Computed values

Q: What does PBEsol give for CuPt-ordered Ga0.5Al0.5As?
A: The bulk modulus is 65 GPa.